PBEsol predicts that BaLi4As2 [R-3m] has an enthalpy of formation of -0.9 eV/atom.
PBEsol predicts that Mg3Au4Al [P4/mmm] has an enthalpy of formation of -0.5 eV/atom.
SevenNet-l3i5 (machine-learned potential) predicts that CsRbOsO2F4 [Cm] (+1.5% biaxial strain in the (001) plane) has a volume of 19 A^3/atom.
BEEF-vdW predicts that hexagonal CdMgSSe [P6₃mc] has a volume of 27 A^3/atom.
HSE06 predicts that monoclinic AlGa₂InAsSb₃ [Cm] has an enthalpy of formation of -0.3 eV/atom.
HISS+SOC gives tetragonal LiAg₃I₄ (lithium silver iodide) [I4̄2m] a calculated E_g of 3.2 eV.
HSE06 gives rhombohedral Mg₂SSe [R3̄m] (-0.5% biaxial strain in the (0001) plane) a calculated min. direct gap of 3.723 eV, an energy difference ΔE with respect to the unstrained lattice of 0.544 meV/atom and a mean in-plane stress (negative in compression) of -0.824 GPa.
r2SCAN predicts that monoclinic BeZnCd₄Se₆ (beryllium zinc cadmium selenide) [Cm] has an enthalpy of formation of -0.8 eV/atom.
PET-OMAD-S (machine-learned potential) gives monoclinic BaCa₃Zn₄Ge₄ (barium calcium zinc germanide) [C2/m] (-0.8% uniaxial strain along [001]) (remark: without LO-TO splitting) a highest phonon wavenumber at q = 0 (without LO–TO splitting) of 239 cm-1.
MS0 gives triclinic Cd₂SiGePSbAs₂ [P1] a volume of 25 A^3/atom.
PBEsol predicts that Nb2CuCS2 [P3m1] (-1.5% biaxial strain in the (11-20) plane, other dimensions held) has a near-Fermi-level density of states (DOS, window half-width ≈ 0.2 eV) of 0.270 states/eV per atom, an energy difference ΔE with respect to the unstrained lattice of 8.968 meV/atom and a mean in-plane stress (negative in compression) of -6.969 GPa.
r2SCAN predicts that orthorhombic Al₄GeSnO₁₀ [Amm2] has a volume of 10 A^3/atom.